Simulation summary

[r2SCAN+rVV10] FO4PSn2 (space group P21/c), nonmagnetic calculation: formation energy = -2.1 eV/atom
[r2SCAN+rVV10] NbSb2Ta (space group C2/m): formation energy = -0.2 eV/atom
[r2SCAN meta-GGA] GeSi3 (space group Pmma): formation energy = 0.0 eV/atom
[r2SCAN meta-GGA] ThNi2Rh3 (space group P6/mmm): formation energy = -0.5 eV/atom